{"formula": "Sr2Ga2Al2TeS7", "sg": "Cm, monoclinic", "case": "[100] axis strained uniaxially by -1.2%", "xc": "r²SCAN0", "calculated smallest direct gap [eV]": 4.720}